Relaxed structures from a DFT study of the reaction F* + H* → HF(g) (recombinative desorption) at the two atoms of one dimer (Ge-F and Sn-H) on otherwise clean Ge(001)-2×1

They can include metastable forms and reference structures, such as a clean host or a free molecule. Learned potentials proposed many of the starting structures, and made any amorphous part.

A slab (FGe111H33Sn), relaxed in r2SCAN+rVV10 with the first 64 atoms held:
146
Lattice="16.001 0 0 0 16.001 0 0 0 25" pbc="T T F"
H 2 0.829 6
H 6 0.829 6
H 10.001 0.829 6
H 14.001 0.829 6
H 2 3.171 6
H 6 3.171 6
H 10.001 3.171 6
H 14.001 3.171 6
H 2 4.829 6
H 6 4.829 6
H 10.001 4.829 6
H 14.001 4.829 6
H 2 7.171 6
H 6 7.171 6
H 10.001 7.171 6
H 14.001 7.171 6
H 2 8.83 6
H 6 8.83 6
H 10.001 8.83 6
H 14.001 8.83 6
H 2 11.172 6
H 6 11.172 6
H 10.001 11.172 6
H 14.001 11.172 6
H 2 12.83 6
H 6 12.83 6
H 10.001 12.83 6
H 14.001 12.83 6
H 2 15.172 6
H 6 15.172 6
H 10.001 15.172 6
H 14.001 15.172 6
Ge 2 2 7
Ge 6 2 7
Ge 10.001 2 7
Ge 14.001 2 7
Ge 2 6 7
Ge 6 6 7
Ge 10.001 6 7
Ge 14.001 6 7
Ge 2 10.001 7
Ge 6 10.001 7
Ge 10.001 10.001 7
Ge 14.001 10.001 7
Ge 2 14.001 7
Ge 6 14.001 7
Ge 10.001 14.001 7
Ge 14.001 14.001 7
Ge 0 2 8.414
Ge 4 2 8.414
Ge 8.001 2 8.414
Ge 12.001 2 8.414
Ge 0 6 8.414
Ge 4 6 8.414
Ge 8.001 6 8.414
Ge 12.001 6 8.414
Ge 0 10.001 8.414
Ge 4 10.001 8.414
Ge 8.001 10.001 8.414
Ge 12.001 10.001 8.414
Ge 0 14.001 8.414
Ge 4 14.001 8.414
Ge 8.001 14.001 8.414
Ge 12.001 14.001 8.414
Ge 4.012 0 9.825
Ge 7.936 0 9.823
Ge 12.01 0 9.827
Ge 15.938 0 9.821
Ge 4.055 3.997 9.818
Ge 7.987 3.999 9.822
Ge 12.055 4 9.827
Ge 15.987 3.999 9.82
Ge 4.014 8 9.825
Ge 7.96 8.001 9.83
Ge 12.023 8 9.825
Ge 15.935 8.001 9.829
Ge 4.055 12.003 9.818
Ge 7.988 12.002 9.823
Ge 12.055 12 9.827
Ge 15.987 12.003 9.82
Ge 1.966 0.001 11.144
Ge 2.029 4.001 11.143
Ge 1.969 8 11.146
Ge 2.029 12.003 11.143
Ge 9.962 0 11.151
Ge 10.022 4.016 11.154
Ge 9.991 8.001 11.163
Ge 10.022 11.988 11.155
Ge 5.971 -0.001 11.33
Ge 13.973 0 11.327
Ge 6.023 3.987 11.312
Ge 14.033 3.998 11.321
Ge 5.983 8 11.319
Ge 13.97 8 11.346
Ge 6.023 12.012 11.312
Ge 14.033 12.002 11.321
Ge 1.998 2.002 12.531
Ge 10.002 2.008 12.534
Ge 2.002 5.999 12.535
Ge 2.003 10.003 12.531
Ge 10.048 9.999 12.55
Ge 1.999 14.002 12.534
Ge 10.001 13.996 12.537
Ge 10.049 6.003 12.55
Ge 5.996 2 12.791
Ge 14.005 1.998 12.785
Ge 5.977 5.987 12.761
Ge 14 5.98 12.792
Ge 5.976 10.012 12.762
Ge 14 10.021 12.794
Ge 5.996 13.999 12.79
Ge 14.005 14.002 12.784
Ge 0.088 1.87 14.129
Ge 8.083 1.853 14.131
Ge 3.909 2.129 14.127
Ge 11.919 2.109 14.122
Ge 11.925 5.819 14.13
Ge 3.912 5.865 14.132
Ge 8.073 5.995 14.072
Ge 0.087 6.124 14.123
Ge 0.089 9.873 14.122
Ge 8.072 10.002 14.073
Ge 3.909 10.133 14.13
Ge 11.923 10.182 14.129
Ge 3.911 13.87 14.13
Ge 11.921 13.892 14.125
Ge 0.087 14.128 14.129
Ge 8.082 14.145 14.132
Ge 3.011 -0.002 14.915
Ge 11.009 0 14.901
Ge 9.049 3.933 14.942
Ge 0.991 3.998 14.915
Ge 3.018 7.998 14.915
Ge 0.989 11.999 14.916
Ge 9.048 12.064 14.942
Ge 8.755 7.998 15.329
Sn 11.435 8.001 15.5
Ge 0.622 -0.001 15.741
Ge 8.623 -0.001 15.747
Ge 3.382 3.996 15.748
Ge 11.436 3.96 15.749
Ge 0.623 7.999 15.735
Ge 3.381 12.002 15.748
Ge 11.435 12.04 15.749
F 7.924 7.999 16.881
H 11.894 8.002 17.157

A slab (FGe111H33Sn), relaxed in r2SCAN+rVV10 with the first 64 atoms held:
146
Lattice="16.001 0 0 0 16.001 0 0 0 25" pbc="T T F"
H 2 0.829 6
H 6 0.829 6
H 10.001 0.829 6
H 14.001 0.829 6
H 2 3.171 6
H 6 3.171 6
H 10.001 3.171 6
H 14.001 3.171 6
H 2 4.829 6
H 6 4.829 6
H 10.001 4.829 6
H 14.001 4.829 6
H 2 7.171 6
H 6 7.171 6
H 10.001 7.171 6
H 14.001 7.171 6
H 2 8.83 6
H 6 8.83 6
H 10.001 8.83 6
H 14.001 8.83 6
H 2 11.172 6
H 6 11.172 6
H 10.001 11.172 6
H 14.001 11.172 6
H 2 12.83 6
H 6 12.83 6
H 10.001 12.83 6
H 14.001 12.83 6
H 2 15.172 6
H 6 15.172 6
H 10.001 15.172 6
H 14.001 15.172 6
Ge 2 2 7
Ge 6 2 7
Ge 10.001 2 7
Ge 14.001 2 7
Ge 2 6 7
Ge 6 6 7
Ge 10.001 6 7
Ge 14.001 6 7
Ge 2 10.001 7
Ge 6 10.001 7
Ge 10.001 10.001 7
Ge 14.001 10.001 7
Ge 2 14.001 7
Ge 6 14.001 7
Ge 10.001 14.001 7
Ge 14.001 14.001 7
Ge 0 2 8.414
Ge 4 2 8.414
Ge 8.001 2 8.414
Ge 12.001 2 8.414
Ge 0 6 8.414
Ge 4 6 8.414
Ge 8.001 6 8.414
Ge 12.001 6 8.414
Ge 0 10.001 8.414
Ge 4 10.001 8.414
Ge 8.001 10.001 8.414
Ge 12.001 10.001 8.414
Ge 0 14.001 8.414
Ge 4 14.001 8.414
Ge 8.001 14.001 8.414
Ge 12.001 14.001 8.414
Ge 4.064 0 9.823
Ge 7.992 0 9.829
Ge 12.067 0.001 9.824
Ge 15.991 0 9.825
Ge 4.013 4 9.82
Ge 7.941 3.999 9.827
Ge 12.009 3.999 9.824
Ge 15.945 3.997 9.817
Ge 4.064 8.001 9.826
Ge 7.981 8 9.825
Ge 12.048 8 9.826
Ge 15.986 8.002 9.829
Ge 4.015 12.002 9.821
Ge 7.944 12.001 9.827
Ge 12.01 12.002 9.823
Ge 15.945 12.005 9.818
Ge 2.034 0.002 11.146
Ge 1.97 4.003 11.143
Ge 2.033 8.002 11.144
Ge 1.969 12.003 11.142
Ge 9.972 4.013 11.158
Ge 10.019 7.999 11.153
Ge 9.974 11.976 11.154
Ge 10.041 15.997 11.153
Ge 6.031 0.001 11.331
Ge 14.034 0.001 11.329
Ge 5.967 3.999 11.323
Ge 13.977 3.987 11.311
Ge 6.028 8.001 11.336
Ge 14.017 8.003 11.326
Ge 5.968 12.004 11.322
Ge 13.977 12.016 11.311
Ge 2 2.004 12.531
Ge 9.994 2.003 12.544
Ge 2.001 6.001 12.533
Ge 9.961 6.009 12.543
Ge 1.999 10.004 12.533
Ge 9.962 9.986 12.547
Ge 2 14.001 12.533
Ge 9.995 13.985 12.534
Ge 5.992 2.002 12.788
Ge 14.005 2 12.789
Ge 5.999 5.987 12.788
Ge 14.026 5.982 12.761
Ge 6.001 10.015 12.785
Ge 14.024 10.021 12.762
Ge 5.997 14.001 12.787
Ge 14.005 14.004 12.792
Ge 11.922 1.835 14.134
Ge 3.908 1.873 14.13
Ge 0.089 2.128 14.125
Ge 8.073 2.13 14.138
Ge 0.09 5.865 14.128
Ge 8.08 5.87 14.121
Ge 11.931 5.959 14.063
Ge 3.914 6.13 14.126
Ge 3.917 9.872 14.12
Ge 11.929 10.047 14.068
Ge 0.087 10.133 14.128
Ge 8.079 10.131 14.123
Ge 0.089 13.868 14.133
Ge 8.082 13.878 14.125
Ge 3.913 14.131 14.128
Ge 11.92 14.173 14.131
Ge 8.981 0.005 14.915
Ge 10.954 3.909 14.92
Ge 3.012 4.005 14.918
Ge 0.989 8 14.904
Ge 3.016 11.998 14.912
Ge 10.953 12.099 14.92
Ge 0.989 15.997 14.915
Ge 8.533 8 15.272
Sn 11.204 8.001 15.55
Ge 3.377 0 15.743
Ge 0.618 3.996 15.744
Ge 3.377 8.003 15.736
Ge 0.624 11.998 15.75
Ge 8.573 12.006 15.75
Ge 11.369 0.002 15.752
Ge 8.576 4.004 15.755
F 7.792 7.998 16.871
H 11.902 7.998 17.121

A slab (Ge111H32Sn), relaxed in r2SCAN+rVV10 with the first 64 atoms held:
144
Lattice="16.001 0 0 0 16.001 0 0 0 25" pbc="T T F"
H 2 0.829 6
H 6 0.829 6
H 10.001 0.829 6
H 14.001 0.829 6
H 2 3.171 6
H 6 3.171 6
H 10.001 3.171 6
H 14.001 3.171 6
H 2 4.829 6
H 6 4.829 6
H 10.001 4.829 6
H 14.001 4.829 6
H 2 7.171 6
H 6 7.171 6
H 10.001 7.171 6
H 14.001 7.171 6
H 2 8.83 6
H 6 8.83 6
H 10.001 8.83 6
H 14.001 8.83 6
H 2 11.172 6
H 6 11.172 6
H 10.001 11.172 6
H 14.001 11.172 6
H 2 12.83 6
H 6 12.83 6
H 10.001 12.83 6
H 14.001 12.83 6
H 2 15.172 6
H 6 15.172 6
H 10.001 15.172 6
H 14.001 15.172 6
Ge 2 2 7
Ge 6 2 7
Ge 10.001 2 7
Ge 14.001 2 7
Ge 2 6 7
Ge 6 6 7
Ge 10.001 6 7
Ge 14.001 6 7
Ge 2 10.001 7
Ge 6 10.001 7
Ge 10.001 10.001 7
Ge 14.001 10.001 7
Ge 2 14.001 7
Ge 6 14.001 7
Ge 10.001 14.001 7
Ge 14.001 14.001 7
Ge 0 2 8.414
Ge 4 2 8.414
Ge 8.001 2 8.414
Ge 12.001 2 8.414
Ge 0 6 8.414
Ge 4 6 8.414
Ge 8.001 6 8.414
Ge 12.001 6 8.414
Ge 0 10.001 8.414
Ge 4 10.001 8.414
Ge 8.001 10.001 8.414
Ge 12.001 10.001 8.414
Ge 0 14.001 8.414
Ge 4 14.001 8.414
Ge 8.001 14.001 8.414
Ge 12.001 14.001 8.414
Ge 4.067 0 9.823
Ge 7.989 0 9.825
Ge 12.069 0 9.822
Ge 15.992 0 9.823
Ge 4.012 3.999 9.823
Ge 7.94 4.002 9.828
Ge 12.008 4.001 9.828
Ge 15.94 3.998 9.819
Ge 4.062 8 9.823
Ge 7.984 8.001 9.824
Ge 12.064 8 9.824
Ge 15.985 8.001 9.824
Ge 4.012 12.001 9.823
Ge 7.94 12 9.828
Ge 12.008 11.999 9.828
Ge 15.94 12.004 9.819
Ge 2.036 0.001 11.144
Ge 10.038 0.001 11.14
Ge 1.967 4 11.142
Ge 2.03 8.001 11.143
Ge 10.029 8.001 11.141
Ge 1.967 12 11.142
Ge 9.966 4.014 11.163
Ge 9.966 11.986 11.163
Ge 6.033 0 11.33
Ge 14.037 0 11.326
Ge 5.967 3.998 11.326
Ge 13.975 3.993 11.318
Ge 6.027 8 11.328
Ge 14.029 8 11.331
Ge 5.967 12.003 11.326
Ge 13.975 12.008 11.318
Ge 2.001 2.001 12.534
Ge 10.004 1.999 12.538
Ge 1.997 6.001 12.53
Ge 1.997 10 12.533
Ge 2.002 14 12.531
Ge 10.004 14.002 12.535
Ge 10.004 6.025 12.555
Ge 10.005 9.976 12.557
Ge 6 2 12.789
Ge 14.005 1.997 12.785
Ge 5.992 5.997 12.784
Ge 14.006 5.986 12.776
Ge 5.992 10.004 12.783
Ge 14.006 10.015 12.775
Ge 6 14.001 12.791
Ge 14.005 14.004 12.787
Ge 11.925 1.846 14.131
Ge 3.914 1.872 14.129
Ge 0.087 2.128 14.127
Ge 8.087 2.124 14.128
Ge 0.084 5.865 14.121
Ge 8.07 5.876 14.128
Ge 3.907 6.131 14.124
Ge 11.937 6.082 14.126
Ge 3.908 9.871 14.126
Ge 11.939 9.922 14.127
Ge 0.082 10.133 14.123
Ge 8.069 10.123 14.128
Ge 0.089 13.871 14.126
Ge 8.088 13.874 14.127
Ge 3.913 14.131 14.127
Ge 11.924 14.157 14.13
Ge 0.987 -0.001 14.913
Ge 8.989 -0.001 14.922
Ge 3.011 4 14.914
Ge 11.017 3.966 14.884
Ge 0.97 7.999 14.909
Ge 3.011 12.001 14.913
Ge 11.016 12.038 14.884
Ge 8.897 7.999 14.983
Ge 3.377 0 15.741
Ge 0.62 3.999 15.74
Ge 8.635 3.999 15.729
Ge 3.363 8.001 15.737
Ge 0.62 12 15.74
Ge 8.635 12 15.729
Ge 11.382 0.001 15.753
Sn 11.456 8.001 15.994
